Relaxed structures from a DFT study of these cases:
- the reaction In(tfac)* + F* + Htfac(g) → In(tfac)2* + HF(g) (tfac = trifluoroacetylacetonate) at a top In atom (originally bonded to 3 O and 3 F) on fluorinated bixbyite In2O3(111), with 3.4 F per nm²
- the reaction In(tfac)2* + F* → In vacancy + InF(tfac)2(g) (tfac = trifluoroacetylacetonate) at a top In atom (originally bonded to 3 O and 3 F) on fluorinated bixbyite In2O3(111), with 3.4 F per nm²
- the reaction In* + 3 F* → In vacancy + InF3(g) at a top In atom (originally bonded to 3 O and 3 F) on fluorinated bixbyite In2O3(111), with 3.4 F per nm²
- the reaction In* + 3 F* + 2 Htfac(g) → In vacancy + InF(tfac)2(g) + 2 HF(g) (tfac = trifluoroacetylacetonate) at a top In atom (originally bonded to 3 O and 3 F) on fluorinated bixbyite In2O3(111), with 3.4 F per nm²
- a top In atom (originally bonded to 3 O and 3 F) carrying 1 tfac (the surface has 1 F fewer; tfac = trifluoroacetylacetonate) on fluorinated bixbyite In2O3(111), with 3.4 F per nm²
- a top In atom (originally bonded to 3 O and 3 F) carrying 2 tfac (the surface has 2 F fewer; tfac = trifluoroacetylacetonate) on fluorinated bixbyite In2O3(111), with 3.4 F per nm²

They can include metastable forms and reference structures, such as a clean host or a free molecule. Learned potentials proposed many of the starting structures, and made any amorphous part.

A slab (C10F16H8In48O70), relaxed in r2SCAN+rVV10 with the first 43 atoms held:
152
Lattice="14.3236 0 0 -7.1618 12.4046 0 0 0 27.5" pbc="T T F"
F 4.151 0.143 6.001
F 12.12 3.526 6
F 5.206 8.733 6
F -0.077 6.39 6.285
F 1.662 9.144 6.285
F -1.592 9.274 6.285
O 3.451 6.006 6.653
O -3.689 6.41 6.653
O 0.23 12.391 6.653
O 8.844 3.03 6.839
O 5.36 3.228 6.839
O 7.274 6.145 6.839
O 10.521 0.148 6.889
O 2.026 3.216 6.889
O 8.93 9.039 6.889
In -1.907 5.341 7.19
In 3.485 8.084 7.189
In -1.586 11.382 7.19
In 3.672 1.929 7.34
In 7.034 1.99 7.258
In 10.812 2.217 7.339
In 9.079 5.097 7.258
In 5.366 5.315 7.258
In 6.993 8.256 7.339
In -0.003 8.269 7.433
In 1.715 5.209 7.535
In -3.512 8.311 7.535
In 1.789 11.287 7.535
In 0.351 2.24 7.654
In -5.401 10.977 7.653
In 5.042 11.591 7.654
O 1.878 0.639 7.798
O 12.827 1.309 7.797
O 6.772 10.455 7.797
O -0.246 4.362 8.107
O 3.502 10.012 8.106
O -3.265 10.432 8.107
O 5.278 0.785 8.201
O 11.001 4.179 8.202
O 5.2 7.438 8.201
O -1.668 7.31 8.318
O 1.661 7.307 8.317
O -0.001 10.191 8.318
O 7.331 2.235 9.316
O 5.453 4.932 9.308
O 8.709 5.193 9.316
O 3.465 2.343 9.539
O 7.444 8.227 9.542
O 10.57 1.828 9.576
O 1.938 4.875 9.704
O -3.914 8.286 9.702
O 1.973 11.647 9.722
O 0.305 2.032 9.842
O -5.56 11.129 9.847
O 5.253 11.656 9.848
In 2.05 0.857 10.169
In 5.382 1.319 10.186
In 12.576 1.353 10.172
In 10.483 4.023 10.198
In 5.584 7.047 10.187
In 6.877 10.202 10.167
In 7.162 4.12 10.331
In -3.549 10.322 10.335
In 0.026 4.158 10.371
In 8.896 6.97 10.437
In 3.554 10.334 10.352
In 8.755 1.194 10.499
In 3.827 4.228 10.451
In 1.801 6.912 10.468
In -2.086 7.378 10.462
In 0.281 10.497 10.467
O -0.313 6.257 10.823
O 1.893 9.013 10.841
O -1.568 9.542 10.805
O -1.919 3.406 10.921
O 5.174 9.026 10.896
O -3.271 12.378 10.933
O 6.842 0.094 11.067
O 10.78 5.892 11.111
O 3.807 6.412 11.107
O 5.615 3.06 11.358
O 8.867 3.277 11.37
O 6.995 6.004 11.365
O 1.651 0.957 12.336
O 7.092 10.509 12.347
O 12.762 0.99 12.36
O 8.962 7.476 12.439
O 3.345 4.08 12.451
O -3.873 10.195 12.508
O 9.06 0.75 12.559
O 0.272 3.906 12.584
O 3.709 10.698 12.566
O 1.579 6.825 12.691
O -2.068 7.628 12.659
O 0.453 10.397 12.735
In 5.296 9.302 13.02
In -1.63 9.607 13.04
In -1.761 3.231 13.07
In -0.376 6.237 13.058
In 1.926 8.968 13.066
In -3.646 12.298 13.1
In 7.148 0.093 13.195
In 0.065 0.006 13.279
In 10.945 0.287 13.321
In 3.509 6.033 13.311
In 10.594 6.364 13.301
In 8.895 2.99 13.449
In 5.254 3.214 13.425
In 7.262 6.296 13.438
In 8.73 9.287 13.394
In 1.964 2.909 13.464
O -2.018 5.192 13.816
O 3.704 8.131 13.784
O -1.786 11.548 13.796
O 3.807 1.809 13.869
O 7.029 2.134 13.89
O 10.817 2.365 13.864
O 8.925 5.069 13.887
O 5.464 5.264 13.889
O 6.866 8.309 14.007
F -0.031 8.242 14.187
F -5.533 11.24 14.349
F 2.3 4.681 14.71
F -4.247 8.093 14.661
O 5.569 11.823 14.725
O -0.845 2.371 14.824
O 1.407 1.315 15.023
O 2.661 12.03 15.087
C 5.491 11.227 15.873
H 6.911 9.685 15.994
C -0.912 2.549 16.073
F 1.239 9.828 16.125
C 3.007 11.357 16.091
H -2.009 4.337 16.24
C 1.239 1.495 16.277
H 11.34 2.893 16.271
H 7.598 11.284 16.262
C 6.731 10.661 16.47
C 4.279 11.004 16.535
C 12.275 3.32 16.645
F -4.159 12.376 16.701
C 0.126 2.031 16.886
C 1.795 10.811 16.865
F 3.389 2.076 17.046
F 0.872 11.76 17.038
C 2.458 1.116 17.128
H 4.332 10.445 17.456
H 6.621 10.5 17.54
H 12.292 3.346 17.731
H 0.095 2.148 17.958
F 2.101 10.301 18.061
F 2.143 0.96 18.426

A slab (C10F16H8In48O70), relaxed in r2SCAN+rVV10 with the first 43 atoms held:
152
Lattice="14.3236 0 0 -7.1618 12.4046 0 0 0 27.5" pbc="T T F"
F 4.151 0.143 6.001
F 12.12 3.526 6
F 5.206 8.733 6
F -0.077 6.39 6.285
F 1.662 9.144 6.285
F -1.592 9.274 6.285
O 3.451 6.006 6.653
O -3.689 6.41 6.653
O 0.23 12.391 6.653
O 8.844 3.03 6.839
O 5.36 3.228 6.839
O 7.274 6.145 6.839
O 10.521 0.148 6.889
O 2.026 3.216 6.889
O 8.93 9.039 6.889
In -1.907 5.341 7.19
In 3.485 8.084 7.189
In -1.586 11.382 7.19
In 3.672 1.929 7.34
In 7.034 1.99 7.258
In 10.812 2.217 7.339
In 9.079 5.097 7.258
In 5.366 5.315 7.258
In 6.993 8.256 7.339
In -0.003 8.269 7.433
In 1.715 5.209 7.535
In -3.512 8.311 7.535
In 1.789 11.287 7.535
In 0.351 2.24 7.654
In -5.401 10.977 7.653
In 5.042 11.591 7.654
O 1.878 0.639 7.798
O 12.827 1.309 7.797
O 6.772 10.455 7.797
O -0.246 4.362 8.107
O 3.502 10.012 8.106
O -3.265 10.432 8.107
O 5.278 0.785 8.201
O 11.001 4.179 8.202
O 5.2 7.438 8.201
O -1.668 7.31 8.318
O 1.661 7.307 8.317
O -0.001 10.191 8.318
O 7.295 2.245 9.33
O 5.434 4.936 9.32
O 8.707 5.205 9.314
O 10.554 1.834 9.536
O 7.459 8.229 9.538
O 3.464 2.338 9.574
O 1.933 4.874 9.716
O -3.9 8.281 9.706
O 1.958 11.648 9.7
O 0.303 2.025 9.843
O -5.563 11.127 9.837
O 5.263 11.653 9.84
In 2.041 0.845 10.165
In 5.407 1.303 10.204
In 12.554 1.342 10.154
In 10.476 4.048 10.192
In 5.604 7.081 10.19
In 6.883 10.196 10.171
In 7.149 4.135 10.341
In 0.002 4.153 10.344
In -3.593 10.303 10.328
In 3.567 10.33 10.3
In 8.749 1.202 10.444
In 3.81 4.233 10.498
In 1.762 6.919 10.48
In 8.913 6.976 10.452
In -2.046 7.37 10.496
In 0.261 10.488 10.47
O 1.889 9.032 10.758
O -1.616 9.528 10.808
O -1.937 3.385 10.873
O -0.302 6.226 10.858
O 5.199 9.054 10.933
O -3.261 12.354 10.901
O 6.855 0.055 11.13
O 10.82 5.925 11.095
O 3.806 6.448 11.067
O 5.561 3.082 11.373
O 8.871 3.325 11.37
O 7.012 6.016 11.355
O 1.628 0.863 12.346
O 12.705 0.981 12.343
O 7.175 10.509 12.341
O 9.114 0.85 12.442
O 3.23 4.212 12.536
O 9.05 7.472 12.452
O 3.608 10.664 12.477
O 0.222 3.847 12.565
O -3.924 10.221 12.562
O 1.585 6.955 12.717
O -1.889 7.613 12.836
O 0.383 10.201 12.797
In 12.525 3.094 13.002
In 2.096 9.07 12.954
In -1.757 9.655 12.996
In -3.519 12.355 13.044
In 5.356 9.422 13.102
In -0.318 6.04 13.156
In 3.61 6.182 13.21
In 1.917 2.795 13.329
In 10.636 6.343 13.313
In 0.188 12.402 13.314
In 7.138 12.357 13.312
In 10.812 0.178 13.407
In 7.301 6.238 13.428
In 8.957 2.956 13.451
In 5.301 3.218 13.454
In 8.7 9.245 13.475
O -2.125 5.016 13.658
O 3.796 1.875 13.826
O 3.792 8.194 13.789
O -1.706 11.577 13.8
O 7.07 2.115 13.882
O 8.953 5.032 13.882
O 5.464 5.26 13.869
O 6.853 8.199 13.878
O 10.871 2.238 14.015
F 5.322 11.555 14.347
F 1.934 11.935 14.638
O 0.291 1.74 14.679
F -4.217 8.121 14.693
O -4.716 11.982 14.797
O 7.588 10.547 15.011
O 2.133 4.004 15.119
F 0.222 6.159 15.094
C -0.173 2.165 15.833
H 12.095 1.686 15.883
C 1.367 4.122 16.102
C -4.563 12.023 16.053
H -2.476 12.278 16.205
H 13.148 0.335 16.303
H 3.767 1.353 16.288
C 7.821 10.622 16.268
C 13.011 1.41 16.424
C 0.294 3.297 16.48
F 2.542 6.146 16.546
C 3.779 0.315 16.63
F 5.657 9.762 16.7
C -5.517 11.371 16.871
F 7.351 8.448 17.028
C 1.813 5.192 17.117
C 6.925 9.716 17.121
H -0.215 3.571 17.392
H 12.872 1.652 17.475
H 3.803 0.264 17.715
F 0.807 5.744 17.788
H -5.416 11.375 17.945
F 2.609 4.566 18.024
F 6.943 10.062 18.419

A slab (C10F16H8In48O70), relaxed in r2SCAN+rVV10 with the first 43 atoms held:
152
Lattice="14.3236 0 0 -7.1618 12.4046 0 0 0 27.5" pbc="T T F"
F 4.151 0.143 6.001
F 12.12 3.526 6
F 5.206 8.733 6
F -0.077 6.39 6.285
F 1.662 9.144 6.285
F -1.592 9.274 6.285
O 3.451 6.006 6.653
O -3.689 6.41 6.653
O 0.23 12.391 6.653
O 8.844 3.03 6.839
O 5.36 3.228 6.839
O 7.274 6.145 6.839
O 10.521 0.148 6.889
O 2.026 3.216 6.889
O 8.93 9.039 6.889
In -1.907 5.341 7.19
In 3.485 8.084 7.189
In -1.586 11.382 7.19
In 3.672 1.929 7.34
In 7.034 1.99 7.258
In 10.812 2.217 7.339
In 9.079 5.097 7.258
In 5.366 5.315 7.258
In 6.993 8.256 7.339
In -0.003 8.269 7.433
In 1.715 5.209 7.535
In -3.512 8.311 7.535
In 1.789 11.287 7.535
In 0.351 2.24 7.654
In -5.401 10.977 7.653
In 5.042 11.591 7.654
O 1.878 0.639 7.798
O 12.827 1.309 7.797
O 6.772 10.455 7.797
O -0.246 4.362 8.107
O 3.502 10.012 8.106
O -3.265 10.432 8.107
O 5.278 0.785 8.201
O 11.001 4.179 8.202
O 5.2 7.438 8.201
O -1.668 7.31 8.318
O 1.661 7.307 8.317
O -0.001 10.191 8.318
O 7.328 2.243 9.314
O 5.455 4.931 9.31
O 8.707 5.195 9.314
O 3.474 2.343 9.531
O 7.441 8.231 9.543
O 10.58 1.83 9.571
O 1.925 4.862 9.712
O -3.916 8.29 9.695
O 1.977 11.646 9.715
O 0.297 2.034 9.846
O -5.566 11.128 9.849
O 5.259 11.665 9.866
In 2.057 0.859 10.146
In 5.397 1.317 10.183
In 12.576 1.357 10.204
In 10.497 4.032 10.207
In 5.581 7.05 10.189
In 6.877 10.202 10.174
In 7.164 4.124 10.34
In -3.553 10.317 10.324
In 0 4.153 10.384
In 3.827 4.225 10.443
In 8.896 6.974 10.434
In 3.554 10.331 10.35
In 8.761 1.203 10.475
In 1.791 6.899 10.464
In -2.081 7.385 10.464
In 0.282 10.501 10.458
O -0.32 6.248 10.827
O 1.891 9.003 10.827
O -1.571 9.546 10.787
O 5.181 9.031 10.904
O -3.255 12.371 10.911
O -1.929 3.385 10.97
O 6.853 0.093 11.068
O 10.781 5.915 11.094
O 3.804 6.404 11.108
O 5.616 3.049 11.368
O 8.873 3.293 11.367
O 6.994 6.009 11.363
O 1.683 0.952 12.282
O 3.348 4.051 12.44
O 8.966 7.49 12.435
O 7.087 10.516 12.387
O 9.077 0.782 12.512
O 12.784 1 12.456
O -3.868 10.19 12.496
O 0.243 3.883 12.62
O 3.69 10.685 12.555
O 1.571 6.803 12.683
O -2.037 7.658 12.678
O 0.446 10.386 12.715
In 1.923 8.95 13.039
In 5.283 9.298 13.037
In -1.644 9.64 13.015
In -0.383 6.246 13.078
In -3.636 12.303 13.06
In 7.203 0.081 13.201
In -1.75 3.209 13.168
In 0.105 0.001 13.273
In 3.507 6.016 13.31
In 10.585 6.383 13.291
In 10.907 0.262 13.354
In 1.943 2.904 13.429
In 8.909 2.993 13.446
In 5.234 3.181 13.433
In 7.252 6.284 13.437
In 8.725 9.289 13.416
O -2.056 5.212 13.72
O 3.692 8.117 13.782
O -1.775 11.578 13.793
O 7.032 2.125 13.893
O 10.82 2.328 13.896
O 8.918 5.071 13.871
O 5.455 5.236 13.885
O 3.742 1.797 13.96
O 6.858 8.29 13.979
F 0.058 8.274 14.245
F -5.443 11.302 14.324
F 2.318 4.68 14.694
F -4.242 8.123 14.661
O 0.827 1.455 14.816
O 5.256 11.781 14.824
O 2.247 11.944 14.893
O -1.166 3.112 15.315
C 2.423 11.229 15.917
C 4.938 11.226 15.944
H 0.862 9.799 15.997
H 3.149 0.974 16.097
C 1.154 1.628 16.079
F 7.162 10.42 16.115
F -0.309 5.764 16.23
C -0.469 3.415 16.291
C 3.7 10.914 16.458
H 0.396 11.404 16.546
H -5.178 12.121 16.479
C 2.222 0.767 16.646
C 1.202 10.67 16.575
C 0.601 2.663 16.807
C 6.145 10.908 16.836
C -0.83 4.756 16.964
F -2.147 4.932 17.03
H 3.701 10.371 17.391
F 6.57 12.052 17.41
H 1.386 10.343 17.596
H 2.367 0.956 17.707
H 1.012 2.911 17.773
F 5.879 10.04 17.812
F -0.33 4.869 18.206

A slab (C10F16H8In48O70), relaxed in r2SCAN+rVV10 with the first 43 atoms held:
152
Lattice="14.3236 0 0 -7.1618 12.4046 0 0 0 27.5" pbc="T T F"
F 4.151 0.143 6.001
F 12.12 3.526 6
F 5.206 8.733 6
F -0.077 6.39 6.285
F 1.662 9.144 6.285
F -1.592 9.274 6.285
O 3.451 6.006 6.653
O -3.689 6.41 6.653
O 0.23 12.391 6.653
O 8.844 3.03 6.839
O 5.36 3.228 6.839
O 7.274 6.145 6.839
O 10.521 0.148 6.889
O 2.026 3.216 6.889
O 8.93 9.039 6.889
In -1.907 5.341 7.19
In 3.485 8.084 7.189
In -1.586 11.382 7.19
In 3.672 1.929 7.34
In 7.034 1.99 7.258
In 10.812 2.217 7.339
In 9.079 5.097 7.258
In 5.366 5.315 7.258
In 6.993 8.256 7.339
In -0.003 8.269 7.433
In 1.715 5.209 7.535
In -3.512 8.311 7.535
In 1.789 11.287 7.535
In 0.351 2.24 7.654
In -5.401 10.977 7.653
In 5.042 11.591 7.654
O 1.878 0.639 7.798
O 12.827 1.309 7.797
O 6.772 10.455 7.797
O -0.246 4.362 8.107
O 3.502 10.012 8.106
O -3.265 10.432 8.107
O 5.278 0.785 8.201
O 11.001 4.179 8.202
O 5.2 7.438 8.201
O -1.668 7.31 8.318
O 1.661 7.307 8.317
O -0.001 10.191 8.318
O 7.3 2.267 9.316
O 5.429 4.934 9.316
O 8.701 5.214 9.31
O 10.559 1.843 9.539
O 7.454 8.222 9.531
O 3.455 2.329 9.578
O 1.935 4.868 9.719
O -3.912 8.299 9.714
O 1.972 11.649 9.698
O -5.554 11.121 9.843
O 5.251 11.652 9.843
O 0.307 2.015 9.859
In 6.873 10.191 10.146
In 2.05 0.827 10.191
In 5.395 1.301 10.209
In 12.552 1.346 10.159
In 10.469 4.044 10.187
In 5.606 7.067 10.178
In 7.145 4.138 10.338
In 0.007 4.157 10.349
In 3.546 10.316 10.327
In 8.745 1.214 10.435
In 8.906 6.977 10.446
In -3.569 10.317 10.382
In 3.815 4.217 10.499
In 1.787 6.908 10.463
In -2.081 7.393 10.469
In 0.271 10.519 10.462
O -0.308 6.26 10.84
O 1.887 8.988 10.8
O -1.589 9.548 10.829
O -1.937 3.405 10.894
O 5.177 9.031 10.907
O -3.261 12.363 10.957
O 6.884 0.118 11.1
O 10.803 5.904 11.108
O 3.816 6.426 11.065
O 5.565 3.085 11.37
O 8.864 3.344 11.365
O 6.996 6.015 11.366
O 12.694 0.999 12.344
O 7.132 10.469 12.291
O 1.641 0.821 12.406
O 9.157 0.903 12.438
O 9 7.473 12.446
O 3.615 10.659 12.503
O 0.245 3.842 12.552
O 3.275 4.183 12.553
O -3.932 10.239 12.623
O 1.614 6.814 12.732
O -2.053 7.631 12.691
O 0.498 10.372 12.661
In -1.754 3.166 13.019
In 1.986 9.005 13.033
In -0.364 6.257 13.061
In 5.315 9.393 13.052
In -1.549 9.607 13.066
In 3.658 6.155 13.194
In -3.516 12.287 13.16
In 7.108 12.331 13.24
In 7.379 0.049 13.296
In 1.925 2.789 13.327
In 10.623 6.348 13.312
In 10.84 0.194 13.396
In 8.98 2.971 13.438
In 7.313 6.272 13.432
In 5.301 3.201 13.452
In 8.703 9.255 13.455
O 3.779 1.857 13.801
O -1.976 5.131 13.775
O 3.749 8.169 13.787
O -1.637 11.555 13.753
O 7.09 2.144 13.877
O 8.977 5.047 13.887
O 5.497 5.256 13.886
O 10.922 2.303 14.004
O 6.841 8.25 13.957
F -0.013 8.285 14.193
F 5.374 11.531 14.366
O 0.274 1.737 14.703
F -4.283 8.022 14.712
F 1.997 12.025 14.661
O -6.214 10.947 14.798
O 1.957 4.134 15.063
O -3.87 12.144 15.397
H 12.083 1.716 15.944
C -0.179 2.118 15.858
C 1.241 4.159 16.096
C 7.94 10.893 16.1
F 1.057 6.492 16.194
H 6.98 9.012 16.183
H 13.087 0.302 16.253
H 5.889 10.362 16.284
C 13 1.368 16.444
C 0.279 3.253 16.534
C -4.396 12.243 16.507
C 6.866 10.007 16.622
C 1.472 5.435 16.923
C -5.585 11.627 16.952
F 3.4 2.019 17.131
F 2.774 5.6 17.175
F 4.845 0.443 17.49
C 3.546 0.729 17.5
H 12.901 1.557 17.51
H -0.202 3.478 17.474
H 6.881 9.95 17.708
H -5.819 11.647 18.006
F 0.816 5.457 18.086
F 3.102 0.622 18.765

A molecule (C10F7H8InO4), relaxed in r2SCAN+rVV10:
30
C10F7H8InO4
In -0.479 0.47 0.928
F -1.287 1.273 2.507
O 1.564 0.859 0.548
C 2.025 1.812 -0.159
C 3.561 1.848 -0.129
F 3.994 2.008 1.128
F 4.055 0.691 -0.593
F 4.076 2.839 -0.87
C 1.351 2.753 -0.91
C -0.055 2.815 -1.039
C -0.668 3.887 -1.885
O -0.869 2.023 -0.482
H 1.939 3.485 -1.442
H 0.07 4.44 -2.459
H -1.205 4.577 -1.23
H -1.408 3.44 -2.549
O -1.69 -0.742 -0.312
C -1.833 -2.003 -0.216
C -2.861 -2.534 -1.227
F -3.025 -3.863 -1.158
F -2.474 -2.234 -2.475
F -4.053 -1.963 -1.016
C -1.207 -2.896 0.629
C -0.229 -2.54 1.585
C 0.378 -3.604 2.445
O 0.193 -1.364 1.787
H -1.478 -3.937 0.548
H 0.071 -4.605 2.154
H 0.081 -3.422 3.481
H 1.464 -3.517 2.409
